DFT results

BEEF-vdW gives the (101) surface of Mo4Ta5V in P4/mmm (9.4 Å film) a work function of 4.04 eV.
r²SCAN gives a (100) thin film of Mo2NiRu (about 8 Å thick ({110} on the underlying tetragonal axes), with Ag for the outermost Ni) a work function of 4.48 eV.
HSE06 gives the (11-20) surface of N4NbZr3 in R-3m (8.0 Å film) a work function of 2.84 eV.
vdW-DF3-opt2 predicts that the (100) surface of CaGa2Pt2 in P4/nmm (8.2 Å film) has a work function of 4.02 eV.
r²SCAN predicts that the (100) surface of LaRuSn3 in I4mm (9.5 Å film) has a work function of 4.19 eV.
PBEsol predicts that a (001) thin film of NiPd (about 9 Å thick ({311} on the underlying cubic axes), with Cu for the outermost Pd) has a work function of 4.81 eV.
r²SCAN+rVV10 predicts that the (100) surface of Cu2MgMnS4 in I-42m (10.6 Å film) has a work function of 5.40 eV.
r²SCAN gives the (110) surface of ordered Hf0.2Zr0.8Zn in P4/mmm (7.0 Å film) a work function of 4.17 eV.
r²SCAN predicts that the (10-10) surface of SrNiCu2 in R-3m (4.7 Å film) has a work function of 3.13 eV.
r²SCAN predicts that a (100) film of ScMnSi (about 8 Å thick (on the ordered crystal's own axes), with Cr for the outermost Mn) has a work function of 3.73 eV.
PBEsol gives the (11-20) surface of AlMo2N4W in P3m1 (4.4 Å film) a work function of 3.95 eV.
HISS predicts that the (110) surface of AuIn8 in I4/mmm (13.9 Å film) has a work function of 4.26 eV.
r²SCAN predicts that the (0001) surface of Co3Mn in R-3m (3.9 Å film) has a work function of 4.72 eV.
HSE06 predicts that the (100) surface of CoPt2 in I4/mmm (5.4 Å film) has a work function of 5.20 eV.
rev-vdW-DF2+U gives the (010) surface of O4VW in Pmn2_1 (9.4 Å film) a work function of 5.90 eV.
PBEsol gives the (100) surface of Pd8PtZn2 in C2/m (20.1 Å film) a work function of 4.76 eV.